Calculations on the V(Cr)^0 defect (site 1 of 2) in SrCaCr2O8 (space group I-4m2, No. 119) (36-atom cell) with optPBE-vdW yield a net spin magnetic moment per cell of 5.998 μ_B and a largest single-site spin moment (m_max) of 1.207 μ_B. With DFT-PBEsol, we obtain for the V(S)^0 defect (site 1 of 4) in KCr5S8 (space group C2/m, No. 12) (28-atom cell) (remark: not the ground state) a net spin magnetic moment per cell of 30 μ_B and a largest single-site spin moment (m_max) of 2.788 μ_B. Calculations on Hf substituting for Ta in CsB2TaO6 (space group Pmn21) (1 in 4) with r²SCAN+D3(BJ) yield a net spin magnetic moment per cell of 1 μ_B and a largest single-site spin moment (m_max) of 0.757 μ_B. With DFT-PBEsol, we obtain for the Sb(Te) defect (site 2 of 4) in Hg2ZnSTe2 (space group Cm, No. 8) (1 in 12) (remark: doubtful) a net spin magnetic moment per cell of 0.136 μ_B and a largest single-site spin moment (m_max) of 0.020 μ_B. With AM05, we obtain for the Ta(Hf) defect in HfTi3Si2C6 (space group P3m1, No. 156) (1 in 4) (remark: doubtful: the moment doesn't fit the electron count, so bands are partly filled on this k-mesh) a net spin magnetic moment per cell of 0.513 μ_B and a largest single-site spin moment (m_max) of 0.038 μ_B. Calculations on the Cl(Se) defect (site 2 of 2) in SeS (space group P212121, No. 19) (1 in 16) with r²SCAN+D4 yield a net spin magnetic moment per cell of 1 μ_B and a largest single-site spin moment (m_max) of 0.321 μ_B. With AM05, we obtain for the V(Zn)^0 defect (site 1 of 2) in a sheet of Zn2In2S5 (36-atom cell) (remark: doubtful) a net spin magnetic moment per cell of 0.227 μ_B and a largest single-site spin moment (m_max) of 0.573 μ_B. Calculations on Cu substituting for Mg (site 2 of 2) in Mg3CdO4 (space group Pmn21) (1 in 12) with r²SCAN-L yield a net spin magnetic moment per cell of 1 μ_B and a largest single-site spin moment (m_max) of 0.640 μ_B.